According to r2SCAN+rVV10, an α-In2Se3-type monolayer of Ga2Se3 (at -4% biaxial strain, relaxed from a polar start, fourfold metal below and sixfold above) (remark: not checked against measurements) has a shortest Ga-Se distance (Ga with 4 neighbors) of 2.32 Å, a longest Ga-Se distance (Ga with 4 neighbors) of 2.41 Å, a shortest Ga-Se distance (Ga with 6 neighbors) of 2.46 Å and a longest Ga-Se distance (Ga with 6 neighbors) of 2.65 Å.